Computed values

crystal & space group & case & method & calculated paramagnetic-phase band gap from dynamical mean-field theory [eV] & maximum single-axis long-lived local moment of the paramagnetic phase from DMFT [μB] & largest single-axis instantaneous local moment from dynamical mean-field theory [μB] \\
\hline
Ba$_2$CrOsO$_6$ (barium chromium osmium oxide) & Fm$\bar{3}$m & double counting: following, kelvin: 600 & PBEsol+DMFT at 600 K, paramagnetic & 0.0 & 2.5 & 2.82 \\